Calculated properties

With GGA-PBEsol, we obtain for cubic CaTiO3 [Pm-3m] a minimum optical phonon frequency ω_min at the Γ point (imaginary modes negative) of -134.4 cm-1.
With GGA-PBEsol, we obtain for YSc₄AlN₆ [P4mm] a formation energy of -1.81 eV atom⁻¹.
With PW91+U, we obtain for manganotapiolite (MnTa₂O₆) (on the lattice of MgTa2O6) a net magnetization of 0.56 μB/atom.
With GGA-PBEsol, we obtain for 3R-YCuO₂ (+0.5% uniaxial strain along [0001]) a minimum optical phonon frequency ω_min at the Γ point (imaginary modes negative) of 123.5 cm-1, a relative permittivity ε_r (electronic contribution, averaged over directions) of 5.023, an orientationally averaged refractive index in the long-wavelength limit of 2.241 and an optical birefringence (extraordinary minus ordinary) of -0.133.
With MACE-MPA-0 (machine-learned potential), we obtain for ZnAu₂PbSn₂ [R3m] a formation energy of -0.12 eV atom⁻¹.
With SevenNet-0 (machine-learned potential), we obtain for BaMnSb₂ [I4/mmm] (+1.5% uniaxial strain along [110]) a strain-induced change in total energy of 0.885 meV/atom and a uniaxial stress σ (positive in tension) of 0.597 GPa.
With revPBE, we obtain for CuAu-I ordered InGaAs₂ a cell volume per atom of 27.2 Å³ per atom.
Calculations on B₆N₅As [Cm] with PBE+D3(BJ) yield a ⟨d_NN⟩ (As site, 3-fold coordination) of 2.031 Å.